Compound, Symmetry, Case, Theory, Remark, Result
SiCl2F* → SiClF* + Cl* on Si-terminated HfSi(210) (b < c < a), -, -, harmonic transition-state theory on rev-vdW-DF2, this method missed its lab check on barriers, "log10 of the forward rate constant in s⁻¹ (200 °C) 11.9; log10 of the forward rate constant in s⁻¹ (300 °C) 12.1; log10 of the forward rate constant in s⁻¹ (400 °C) 12.2; log10 of the backward rate constant in s⁻¹ (300 °C, per site at unit coverages) 11.0"
reaction MoHCp(CO)3* → MoH(cyclo[CCHCHCHCH])(CO)3* + H* on Mo(110) precovered with 11.4 O per nm², -, 1.75 nm² of surface per periodic cell, r2SCAN+rVV10//rev-vdW-DF2, "the same calculation in rev-vdW-DF2 missed its lab check on clean surfaces' barriers; the layer has a lower arrangement that the search missed; the barrier may be far too high, as the path may not begin at the reactant's lowest pose; it binds differently on the clean surface", "energy of the transition state less that on the clean surface, both relative to the gas 3.27 eV"
amorphous SiO2 with 4.1 OH/nm², -, "band of the antisymmetric C-H stretch of CH3 bonded to N (the higher in wavenumber of 2 such; one mode per cell) at the reacting site after the step (O)2Hf(NEtMe)2* + H2O → (O)2Hf(NEtMe)(OH)* + HNEtMe (earlier: Hf(NEtMe)4 binds at O-H and loses NEtMe as HNEtMe, then the grafted group loses NEtMe as HNEtMe to another O-H), cell covering 1.5 square nanometres", PBEsol, "not checked against measurements; one small patch, and a learned potential made the glass; the product may have lower forms", "infrared intensity (per cell, field normal to the surface) 0.1 km/mol"
wurtzite AlN, P63mc, "O on N's site next to Ti on Al's site, charge +1, spin 1/2, about Cs symmetry, nucleus: Al with 4 N at 1.87 to 1.91 Å, 2.98 Å from the atom with the most spin, mean of 2 alike", PBEsol on HSE06 geometries, -, quadrupole coupling eQVzz/h of ²⁷Al 4.21 MHz; net spin on the atom (in its Voronoi cell) 0.004 electrons
the aqueous cleavage of the Si-O bond of Si(CH3)2-O in the ring Si(CH3)2O(SiH2O)3 (a cluster model of a low-k organosilicate) by water, -, "3 further explicit waters, in pure water, direct path with no adduct", PBE0-D3(BJ)/SMD//B3LYP-D4, this method missed its lab check; the change with temperature is unreliable, "log10 of the Eyring rate per bond in s⁻¹ (80 °C, in pure water) -7.7; log10 of the Eyring rate per bond in s⁻¹ (160 °C, in pure water) -5.8"
a single P adatom on monolayer MoTe2, -, -, rev-vdW-DF2, the same calculation in r2SCAN+rVV10 missed its lab check on barriers, hopping diffusion barrier in the easiest direction 0.177 eV
CH3CHOH adsorbed on Ru(0001) precovered with 3.1 Me-amd per nm², -, "1.59 nm² cell, Me-amd: N,N'-dimethylacetamidinate", r2SCAN+rVV10//rev-vdW-DF2, the same calculation in rev-vdW-DF2 missed its lab check on clean surfaces, "formation energy (against CH4(g), H2O(g) and H2(g)) 2.19 eV"
monolayer WSe2 capped with amorphous Al2O3, -, O atom (bonded to 1 H at 0.97 Å and 2 Al at 1.78 to 2.04 Å; 0.0 Å from the defect's centre; 1.7 Å into the amorphous Al2O3 from the interface) at an O dangling bond (backed by one Al) (charge -1; 1.7 Å into the amorphous Al2O3 from the interface) in a stack, HSE06 ΔSCF on HSE06+D3(BJ) geometries, atoms' shifts narrowly missed their lab check; one small model of the interface; includes a wider rearrangement of the stack; a bond of the stack has broken; the defect has rebonded away from its first site, core-level O 1s binding-energy shift (relative to the same atom without the defect) 0.37 eV
bare β-Mo2N(001), -, "etch step HF(g) → F (on 1 Mo) + H (on 1 N) (HF splitting its H-F bond, starting over Mo and N), 1.44 nm² cell", r2SCAN+rVV10, "its electronic state is in doubt; r2SCAN+rVV10's magnetism here may be an artefact; the surface is metastable, as it has a lower form", Bader charge of the reacting N atom at the transition state -1.58 e; Bader charge of the reacting Mo atom at the transition state 1.07 e; Bader charge of the reacting F atom at the transition state -0.75 e; Bader charge of the reacting H atom at the transition state 0.62 e
zirconium disilicide (ZrSi2), Cmcm, "platinum diffusion via vacancies, substitutional on the Zr site, bound to V_Zr, lattice parameters c < a < b", r²SCAN, not checked against measurements; activation energies built on it missed their lab check, migration barrier (along [100]) 3.55 eV; upper bound on the migration barrier (within the (010) plane) 4.01 eV; upper bound on the migration barrier (in all three dimensions) 5.15 eV; top of the highest hop in which the guest moves (above the lowest guest-vacancy pair) 3.55 eV
a-In-Mg-O (In:Mg = 5:1) containing an H_i defect, -, model 1 (145 atoms/cell), HSE06, "a learned potential made the glass; the activation energy is too high, to judge by measurements on In-Ga-Zn oxides", long-range migration barrier from the deepest site (charge +1) 1.32 eV
wurtzite GaN, P63mc, "Mg on Ga's site next to Sc on Ga's site, charge -1, atom: Sc with 4 N at 2.03 to 2.07 Å, part of the defect", r2SCAN ΔSCF, "such values missed their lab check, which had only other elements", core-level Sc 2p binding-energy shift (relative to Sc on Ga's site at charge 0) -0.53 eV; initial-state part of the Sc 2p shift (relative to Sc on Ga's site at charge 0) -0.55 eV; final-state (screening) part of the Sc 2p shift (relative to Sc on Ga's site at charge 0) 0.02 eV